First-principles data

When a complex of a S atom occupying a C lattice site and Si on the C site in 4H-carborundum (P6_3mc, hexagonal) (4H polytype, +2 charge state, C1 symmetry) is calculated with HSE06 at r²SCAN's lattice, the mean separation of the defect's silicon atom from 4 neighbouring silicon atoms is 2.147 angstrom.